Calculations on negative charge carriers (e⁻) in LuBiO2 [R-3m] with r2SCAN + SOC (remark: The undoped crystal's own electrons and holes change the coefficient by 10 μV/K or more up to 10²¹ per cm³ at 300 K, up to 10²¹ at 600 K and up to 10²¹ at 900 K, and the second set's often at heavier doping and lower temperature too. Those values, of which some even have their sign reversed, hang on the overlap, and on giving electrons and holes the same relaxation time. r2SCAN can close a real gap. HSE06 gives these bands no gap) yield an absolute Seebeck coefficient S(T = 600 K) at doping level N = 1e+18 cm⁻³ of -2 μV K⁻¹, an absolute Seebeck coefficient S(T = 600 K) at doping level N = 1e+19 cm⁻³ of -2 μV K⁻¹, an absolute Seebeck coefficient S(T = 600 K) at doping level N = 1e+20 cm⁻³ of -2 μV K⁻¹ and an absolute Seebeck coefficient S(T = 600 K) at doping level N = 1e+21 cm⁻³ of -1 μV K⁻¹.

Calculations on GaRhS3 [Pnma] with r²SCAN yield a highest polar longitudinal optical phonon frequency of 417 1/cm.

Calculations on the inner-shell 3d electrons of Sb atoms in In3AlSb4 [P-43m] (reference: antimony, in space group 166) with r²SCAN yield a binding energy below the valence band edge of 527.44 eV, a core-level ΔE_b of -0.76 eV, a core-level shift excluding final-state screening of -1.12 eV and a final-state contribution to the core-level shift of 0.36 eV.

With r2SCAN+rVV10 and r2SCAN, we obtain for wurtz-stannite AgCd2GaSe4 (remark: signs depend on the cell's orientation) a piezoelectric tensor component e15 of 0.14 C/m², a piezoelectric tensor component e24 of 0.14 C/m², a piezoelectric tensor component e31 of 0.18 C/m², a piezoelectric tensor component e32 of 0.21 C/m² and a piezoelectric tensor component e33 of -0.27 C/m².